Calculated properties

Br4 Cl2 Ge3 in P-3m1, no. 164, +3.6% biaxial strain in the (0001) plane, other dimensions held
functional: r²SCAN+rVV10
hole mass (harmonic mean over directions): 1.524 m_e
energy relative to the unstrained cell: 12.32 meV/atom
mean in-plane stress, positive in tension: 1.946 GPa

N2 Pt1 in Pa-3, no. 205, +0.8% biaxial strain in the (001) plane
functional: TASK
remark: doubtful
hole mass (harmonic mean over directions): 0.234 m_e

Ac2 H4 Se1 in R-3m, no. 166
functional: TM
hole mass (harmonic mean over directions): 0.424 m_e

Ga2 O8 Sb1 Ta1 in Cmmm, no. 65
functional: DFT-r2SCAN
hole mass (harmonic mean over directions): 1.591 m_e

InNbO4 in P2/c
functional: LAK
remark: doubtful
hole mass (harmonic mean over directions): 2.068 m_e

SiGe in P-6m2, +1.5% biaxial strain in the (10-10) plane, other dimensions held
functional: DFT-r2SCAN
hole mass (harmonic mean over directions): 0.176 m_e
energy relative to the unstrained cell: 5.983 meV/atom
mean in-plane stress, positive in tension: 3.032 GPa

Cl1 F1 O2 in Cc, no. 9
functional: PBEsol+D3
hole mass (harmonic mean over directions): 3.209 m_e
shear modulus (Hill average): 7.87 GPa
Young's modulus (Hill average): 20.19 GPa
Poisson's ratio (Hill average): 0.284

Zn2SiO4 phase II, -3% uniaxial strain along [001], other dimensions held
functional: DFT (LDA)
remark: doubtful
hole mass (harmonic mean over directions): 2.781 m_e

C5H8Cl8Ta2O5 in P2_1/c, no. 14
functional: r²SCAN+D3(BJ)
remark: doubtful
hole mass (harmonic mean over directions): 8.463 m_e

K5AgO2Se in P4/mmm, +1% uniaxial strain along [001]
functional: DFT-PBEsol
remark: doubtful
hole mass (harmonic mean over directions): 2.091 m_e

ordered Ga0.25Al0.75Sb0.25P0.25As0.5 in Imm2, no. 44, Imm2 order with 100% unlike pairs
functional: r²SCAN+D3(BJ)
hole mass (harmonic mean over directions): 0.241 m_e
energy relative to the Amm2 order: 9.354 meV/atom

ordered In0.8Al0.2P0.4Sb0.6 in C2, no. 5, +1.8% shear strain between [001] and [010]
functional: DFT-PBEsol
remark: doubtful: the gap is so narrow that the bands may be inverted
hole mass (harmonic mean over directions): 0.062 m_e

ordered Mg0.4Zn0.6S0.4Se0.6 in Imm2, no. 44, +1% biaxial strain in the (010) plane
functional: DFT-r2SCAN
hole mass (harmonic mean over directions): 0.512 m_e
energy relative to the unstrained cell: 1.633 meV/atom
mean in-plane stress, positive in tension: 1.145 GPa

Be1 O1 in P4_2/mnm, no. 136, -3% uniaxial strain along [100], other dimensions held
functional: DFT-r2SCAN
hole mass (harmonic mean over directions): 3.531 m_e
energy relative to the unstrained cell: 7.454 meV/atom
uniaxial stress, positive in tension: -10.55 GPa

Ga1 S1 in Cmcm, no. 63
functional: r²SCAN+D3(BJ)
hole mass (harmonic mean over directions): 0.482 m_e

Mg3 S4 Te2 Zn3 in P3m1, no. 156
functional: BEEF-vdW
remark: doubtful: the gap is so narrow that the bands may be inverted
hole mass (harmonic mean over directions): 0.418 m_e